First-principles data

* α-quartz silica, Cu_i-B_Si complex, charge +1, C1 symmetry: HSE06 at r²SCAN's lattice mean distance from B to 2 O neighbours (for the defect's B) 1.399 Å